DFT results

compound  symmetry  theory  formation energy [eV atom⁻¹]
Li₄BeO₂(O₂)  No. 63  HSE  -1.74
double perovskite Y₂NiMnO₆  -  r²SCAN  -2.86
Rb₃LuCl₆  No. 14  GGA-PBE  -2.17
Na₂WTcO₆  No. 14  r²SCAN+rVV10  -2.14
Li₃Ti₄O₉  No. 8  r²SCAN  -3.01
Ba₃V₄O₁₂  No. 35  r²SCANh  -2.85
KV₂F₆  No. 123  r²SCAN+U  -3.14
Sr₂TiIrO₆  No. 12  r²SCAN  -2.66
pyrite-type MgSe2  Pa-3  r²SCAN  -0.99
MnTa₄N₅  No. 63  r²SCAN  -1.18
ThCuGa  No. 194  r²SCAN  -0.45
Cs₂LiYBi₂  No. 26  r²SCAN+rVV10  -0.73
Ba₂Lu₂S₅  No. 63  r²SCAN+rVV10  -2.37
RbGaH₂  No. 62  r²SCAN  -0.30
CuPdS4  P2/m  r²SCAN+rVV10  -0.25
Y₂CuSi₃  No. 25  r²SCAN  -0.76